{"formula": "ordered PbMg2S0.5Se2.5", "sg": "P3m1, trigonal", "xc": "GGA-PBEsol", "conduction-band effective mass [m0]": 0.76}
{"formula": "ordered MoSSe0.5Te0.5", "sg": "P3m1, trigonal", "case": "-2% biaxial strain in the (0001) plane", "xc": "r2SCAN+D3(BJ)", "strain along the (0001) plane normal [%]": 0.846}
{"formula": "Ti5Co4Ag", "sg": "P4/mmm", "xc": "EAM (force field)", "remark": "doubtful: it relaxed to a cell whose proportions differ from the given one's by over 8%", "frequency of the lowest Γ-point optical mode (negative values denote imaginary frequencies) [cm^-1]": 63.61}
{"formula": "VZr5C6", "sg": "C2/m, monoclinic", "xc": "MS-PBEl", "density of states within about 0.4 eV of the Fermi energy [states/eV per atom]": 0.262}
{"formula": "MoRh", "sg": "P4/mmm", "case": "-2.4% biaxial strain in the (001) plane, other dimensions held", "xc": "PBEsol+SOC", "density of states within about 0.2 eV of the Fermi energy [states/eV per atom]": 0.530, "mean Fermi velocity ⟨vF⟩ [10⁵ m/s]": 7.308}
{"formula": "HfTe2", "sg": "P63mc", "case": "+0.8% biaxial strain in the (0001) plane", "xc": "r2SCAN+rVV10", "density of states within about 0.2 eV of the Fermi energy [states/eV per atom]": 0.164}
{"formula": "W2Ba3O9", "sg": "R-3m, rhombohedral", "xc": "SOGGA11-X", "calculated minimum direct band gap [eV]": 6.295}
{"formula": "NaSbTe2", "sg": "P1, triclinic", "case": "P1 order with 58% unlike pairs", "xc": "DFT-LDA", "remark": "doubtful: it includes the strain energy of another functional's geometry", "formation energy per atom [eV/atom]": -0.41}
{"formula": "VNbLu2O8", "sg": "C2, monoclinic", "case": "at 3 GPa", "xc": "HSE", "calculated minimum direct band gap [eV]": 4.139, "median optical transition energy E_med [eV]": 8.935}
{"formula": "Ni3Pt4Ru", "sg": "I4/mmm, tetragonal", "xc": "r²SCAN", "volume per atom [Å^3/atom]": 13.5}
{"formula": "ordered BaZnSe1.5S0.5", "sg": "P1, triclinic", "xc": "PET-OMat-S+D3(BJ) (machine-learned potential)", "formation energy per atom [eV/atom]": -1.27}
{"formula": "SnZnCu2S2Se2", "sg": "P1, triclinic", "xc": "HSE", "calculated minimum direct band gap [eV]": 1.064}
{"formula": "BaIrGeO6", "sg": "P312", "xc": "HSE", "magnetic moment per atom [μB/atom]": 0.33}
{"formula": "CrBiCl6", "sg": "C2, monoclinic", "case": "spins up-up-down", "xc": "r2SCAN+rVV10", "calculated band gap [eV]": 2.32}
{"formula": "CoTi3S6", "sg": "R3, rhombohedral", "case": "R3 order with 55% unlike pairs", "xc": "GGA-PBEsol", "formation energy per atom [eV/atom]": -1.19}
{"formula": "PdIrCa", "sg": "Imma, orthorhombic", "case": "on the lattice of CaIrNi", "xc": "r²SCAN", "density of states within about 0.2 eV of the Fermi energy [states/eV per atom]": 0.525}
{"formula": "TiCo4Pt", "sg": "F-43m", "case": "-1.5% biaxial strain in the (111) plane", "xc": "EAM (force field)", "energy relative to the unstrained structure [meV/atom]": 6.252, "mean biaxial stress (tension positive) [GPa]": -5.442}
{"formula": "iron tribromide (FeBr3)", "sg": "R-3, rhombohedral", "case": "at 0.5 GPa", "xc": "LAK", "magnetic moment per atom [μB/atom]": 0.00}
{"formula": "NbY6Se12", "sg": "R-3, rhombohedral", "xc": "r²SCAN", "volume per atom [Å^3/atom]": 26.8}
{"formula": "Bi2Ti3ScP2", "sg": "P3m1, trigonal", "case": "P3m1 order with 26% unlike pairs", "xc": "rMS-RPBEl", "calculated band gap [eV]": 0.00}
{"formula": "TiMn2P2", "sg": "I4/mmm", "xc": "LDA (VWN)", "calculated band gap [eV]": 0.00}
{"formula": "ordered Mg0.5Cd0.5BeSe2", "sg": "P3m1, trigonal", "xc": "r²SCAN", "conduction-band effective mass [m0]": 0.21}
{"formula": "ScTa4Fe5", "sg": "P4/mmm", "xc": "optB88-vdW+SOC", "magnetic moment per atom [μB/atom]": 0.28}
{"formula": "C14H16Cl2N2O6", "sg": "P-1", "xc": "HSE06+D3(BJ)", "calculated band gap [eV]": 2.47}
{"formula": "Al2Ga5Sb7", "sg": "I-4m2, tetragonal", "case": "+1.2% uniaxial strain along [001]", "xc": "HSE", "mean transverse normal strain [%]": -0.361}
{"formula": "FeRhPt4", "sg": "Amm2", "xc": "r²SCAN", "volume per atom [Å^3/atom]": 14.8}
{"formula": "Sn3Pd2", "sg": "P63/mmc, hexagonal", "xc": "r²SCAN", "formation energy per atom [eV/atom]": -0.41}
{"formula": "TlCdZnAgS4", "sg": "Ama2, orthorhombic", "xc": "r²SCAN", "hole effective mass (harmonic mean over directions) [m0]": 0.264, "energy relative to the ordered I-4 structure [meV/atom]": 12.99}
{"formula": "AlLu3O6", "sg": "Cmc21, orthorhombic", "xc": "r²SCAN", "volume per atom [Å^3/atom]": 12.4}
{"formula": "Sc2YAlN4", "sg": "Cm", "xc": "HLE17", "hole effective mass (harmonic mean over directions) [m0]": 0.490}
{"formula": "Sr4Au3Sb", "sg": "I4/mmm", "case": "-2% biaxial strain in the (001) plane", "xc": "GGA-PBEsol", "density of states within about 0.2 eV of the Fermi energy [states/eV per atom]": 0.537, "energy relative to the unstrained structure [meV/atom]": 5.283, "mean biaxial stress (tension positive) [GPa]": -1.534}
{"formula": "Pd2Pt5Cd", "sg": "I4/mmm, tetragonal", "xc": "MACE-MPA-0 (machine-learned potential)", "GH [GPa]": 59.53, "E_Hill [GPa]": 161.4, "elastic stiffness coefficient c11 [GPa]": 234.0, "elastic stiffness coefficient c12 [GPa]": 162.5, "elastic stiffness coefficient c13 [GPa]": 162.5, "elastic stiffness coefficient c33 [GPa]": 238.6}